Calculations on the splitting of the adsorbed acetylacetonate complex MoO(acac) into surface-bound Mo(acac) and O species on Mo(110) (acac: acetylacetonate) with harmonic transition-state theory on optB88-vdW//rev-vdW-DF2 (remark: the same calculation in rev-vdW-DF2 missed its lab check on barriers) yield a log10 of the forward rate coefficient in s⁻¹ at 200 °C of 3.5, a log10 of the forward rate coefficient in s⁻¹ at 300 °C of 5.2, a log10 of the forward rate coefficient in s⁻¹ at 400 °C of 6.4 and a log10 of the reverse rate constant in s⁻¹ at 300 °C, per site at unit coverages of 7.0.

Calculations on the surface step NH₃* + F* → NH₂* + HF* on the Al-terminated (110) surface of D0_23 ZrAl₃ with harmonic transition-state theory on optB88-vdW//rev-vdW-DF2 (remark: the same calculation in rev-vdW-DF2 missed its lab check on barriers; a lower minimum lies just before the saddle) yield a log10(kf/s⁻¹) at 200 °C, per site at unit coverages of -4.3, a log10(kf/s⁻¹) at 300 °C, per site at unit coverages of -1.4 and a log10(kf/s⁻¹) at 400 °C, per site at unit coverages of 0.6.

Calculations on the dissociative step C₂H₂* → 2 CH* on the Si-terminated Mo₃Si(110) slab precovered to 11.8 N nm⁻² (1.35 nm² surface supercell) with harmonic transition-state theory on optB88-vdW//rev-vdW-DF2 (remark: the same calculation in rev-vdW-DF2 missed its lab check on clean surfaces' barriers; the surface itself rearranges; the layer rearranges into a higher form than its reference, and a lower one may exist; the layer has a lower arrangement that the search missed; the layer rearranges into a lower form than its reference; may include a further rebuilding of the surface) yield a log10 of the forward rate coefficient in s⁻¹ at 200 °C of -2.0, a log10 of the forward rate coefficient in s⁻¹ at 300 °C of 0.6, a log10 of the forward rate coefficient in s⁻¹ at 400 °C of 2.4 and a log10 of the reverse rate constant in s⁻¹ at 300 °C, per site at unit coverages of -3.4.

With harmonic transition-state theory on r²SCAN+rVV10//rev-vdW-DF2, we obtain for the reaction Ir(cyclo[CCH2CH2CHCHCH2CH2CH])(Cp)* → Ir(Cp)* + cyclo[CCH2CH2CHCHCH2CH2CH]* on Ir(100) (remark: the same calculation in rev-vdW-DF2 missed its lab check on barriers; an adsorbate's ring lies on the surface, and has nearly left its metal; the saddle is mainly another motion than the bond's breaking; further bonds break past the saddle) a log10 of the forward rate coefficient in s⁻¹ at 200 °C of 2.8, a log10 of the forward rate coefficient in s⁻¹ at 300 °C of 4.8 and a log10 of the forward rate coefficient in s⁻¹ at 400 °C of 6.2.

Calculations on the reaction Ru(dmbd)(CO)3* → Ru(dmbd)(CO)2* + CO* on Al-terminated RuAl(100) precovered with 4.3 C2H5 per nm² (1.61 nm² cell, dmbd: 2,3-dimethylbutadiene) with harmonic transition-state theory on r²SCAN+rVV10//rev-vdW-DF2 (remark: the same calculation in rev-vdW-DF2 missed its lab check on clean surfaces' barriers; the saddle has no imaginary mode on a rigid slab; may be too fast, as any rise to the separated fragments isn't counted) yield a log10 of the forward rate coefficient in s⁻¹ at 200 °C of -1.3, a log10 of the forward rate coefficient in s⁻¹ at 300 °C of 0.6, a log10 of the forward rate coefficient in s⁻¹ at 400 °C of 1.9 and a log10 of the reactive sticking probability at 300 °C, assuming no blocking by the layer of -12.2.

With harmonic transition-state theory on optB88-vdW//rev-vdW-DF2, we obtain for the reaction CCHNH* → CCHN* + H* on Co/Si-terminated CoSi2(110) (remark: the same calculation in rev-vdW-DF2 missed its lab check on barriers) a log10 of the forward rate coefficient in s⁻¹ at 200 °C of 1.8, a log10 of the forward rate coefficient in s⁻¹ at 300 °C of 3.9, a log10 of the forward rate coefficient in s⁻¹ at 400 °C of 5.3 and a log10 of the reverse rate constant in s⁻¹ at 300 °C, per site at unit coverages of 4.4.

Calculations on the Mo(PF₃)₆* → Mo(PF₃)₅* + PF₃* step on Si-terminated tetragonal-phase MoSi₂(112) at an H pre-coverage of 2.4 nm⁻² (1.65 nm² surface supercell) with harmonic transition-state theory on RPBE//rev-vdW-DF2 (remark: may be too fast, as any rise to the separated fragments isn't counted; the reactant is unbound in this method, so this means little) yield a log10 of the forward rate coefficient in s⁻¹ at 200 °C of -2.3, a log10 of the forward rate coefficient in s⁻¹ at 300 °C of 0.5 and a log10 of the forward rate coefficient in s⁻¹ at 400 °C of 2.4.

Calculations on the reaction N2H4* → 2 NH2* on Ru(10-15) precovered with 1.2 chd per nm² (1.69 nm² cell, chd: 1,3-cyclohexadiene) with harmonic transition-state theory on rev-vdW-DF2 (remark: this method missed its lab check on clean surfaces' barriers) yield a log10 of the forward rate coefficient in s⁻¹ at 200 °C of 11.7, a log10 of the forward rate coefficient in s⁻¹ at 300 °C of 11.9, a log10 of the forward rate coefficient in s⁻¹ at 400 °C of 12.2 and a log10 of the reverse rate constant in s⁻¹ at 300 °C, per site at unit coverages of -10.7.

With harmonic transition-state theory on rev-vdW-DF2, we obtain for the reaction ZrCp2Cl2* + SiI3* → ZrCp2Cl* + SiClI3* on Si-terminated ZrSi2(021) (axes c < a < b) (remark: this method missed its lab check on barriers; close to its periodic image, so may depend on the cell's size; only an estimate, as no saddle converged) a log10(kf/s⁻¹) at 200 °C, per site at unit coverages of 0.9, a log10(kf/s⁻¹) at 300 °C, per site at unit coverages of 3.2, a log10(kf/s⁻¹) at 400 °C, per site at unit coverages of 4.9 and a log10 of the reverse rate constant in s⁻¹ at 300 °C, per site at unit coverages of 13.1.

Calculations on the reaction cyclo[CCHCHCHCHCHCHCH]* → CHCHCHCHCHCCHCH* on Al/Cu-terminated η2-CuAl(001) (axes b < c < a) with harmonic transition-state theory on RPBE//rev-vdW-DF2 yield a log10 of the forward rate coefficient in s⁻¹ at 200 °C of -0.5, a log10 of the forward rate coefficient in s⁻¹ at 300 °C of 1.8, a log10 of the forward rate coefficient in s⁻¹ at 400 °C of 3.4 and a log₁₀ of the backward rate constant kb (s⁻¹) at 300 °C of 3.6.

Calculations on cyclo[CCHCH₂CHCCHCH₂CH]* + O* → cyclo[CCCH₂CHCCHCH₂CH]* + OH* on Pt(111) with harmonic transition-state theory on RPBE//rev-vdW-DF2 yield a log10(kf/s⁻¹) at 200 °C, per site at unit coverages of -1.1, a log10(kf/s⁻¹) at 300 °C, per site at unit coverages of 1.5, a log10(kf/s⁻¹) at 400 °C, per site at unit coverages of 3.3 and a log10 of the reverse rate constant in s⁻¹ at 300 °C, per site at unit coverages of 2.9.

With harmonic transition-state theory on rev-vdW-DF2, we obtain for the loss of one F atom from adsorbed SiFI to the Si/Ti-terminated Ti₅Si₃(0001) surface, leaving SiI* and F* (remark: this method missed its lab check on barriers; the program warned about an electronic state; the barrier may be too low, as DFT didn't follow the whole path) a log10 of the forward rate coefficient in s⁻¹ at 200 °C of 9.9, a log10 of the forward rate coefficient in s⁻¹ at 300 °C of 10.5, a log10 of the forward rate coefficient in s⁻¹ at 400 °C of 10.8 and a log10 of the reverse rate constant in s⁻¹ at 300 °C, per site at unit coverages of 3.6.